Calculated properties

monoclinic Ba₂CaB₂O₆ in C2/m
functional: PBEsol
shortest interatomic distance: 1.386 Å

orthorhombic TaIrO₄ in Pmn2₁, vanadium dopant on a Ta site, substituted fraction x = 1/4
functional: PBEsol
spin polarization near EF: 20.65 %

monoclinic SnGe₂Te₃ in Cm, (010) surface plane, film thickness 4.2 Å
functional: PBEsol
CBM depth below vacuum: 4.0 eV

trigonal Ti₂VCN₂ in P3m1, (112̄0) surface plane, film thickness 7.4 Å
functional: PBEsol
density of states within about 0.2 eV of the Fermi energy: 0.505 states/eV per atom

monoclinic ordered In₀.₇₅Ga₀.₂₅Te₀.₅Se₀.₅ in Cm
functional: r²SCAN+D4
remark: doubtful: it includes the strain energy of another functional's geometry
formation energy per atom: -0.5 eV/atom

Pb3STe2 in I4/mmm
functional: PBEsol
lattice constant a: 4.452 Å
lattice parameter c: 18.76 Å

monoclinic Cu₃Al₂ in C2/m
functional: LDA
calculated electronic band gap: 0.0 eV
observed: Cu3Al2 (δ): band gap 0 eV (metallic, no gap)

monoclinic NbSn₂Se₆ in C2/m
functional: PBE
density of states within about 0.2 eV of the Fermi energy: 0.263 states/eV per atom

trigonal BaSr₂Ti₃O₉ in P3̄m1, Ru dopant on a Ti site (site 2 of 2), substituted fraction x = 1/6
functional: PBEsol
ΔE_sub: 6.7 eV

ordered WGe₀.₅Si₁.₅, (010) thin film, t_film ≈ 12 Å, surface ∥ parent {110}_tet, Pd replacing the outermost Ge
functional: PBE
density of states within about 0.2 eV of the Fermi energy: 0.484 states/eV per atom

rock-salt titanium nitride in Fm3̄m, (001) surface plane, film thickness 4.3 Å
functional: PBE
E_surf: 1.3 J/m²

monoclinic YGaAl₄N₆ in Cm, Ge dopant on an Al site (site 2 of 4), substituted fraction x = 1/8
functional: PET-MAD-S 1.6 (machine-learned potential)
ΔE_sub: 2.9 eV